DFT results

[DFT (r2SCAN)] SrLa₃Mg₄ (Cmmm): calculated density = 3.814 g cm⁻³, avg. NN distance r_NN = 3.451 Å
[optB88-vdW] Nb₄Al (Fmmm): electronic density of states near the Fermi level (within about 0.2 eV) = 0.978 states/eV per atom
[HSE06+D3(BJ)] K2O (R-3m): calculated electronic band gap = 2.65 eV
[DFT (PBEsol)] ZrTaBSn (P3m1), on the lattice of ZrTaCSn: electronic density of states near the Fermi level (within about 0.4 eV) = 0.373 states/eV per atom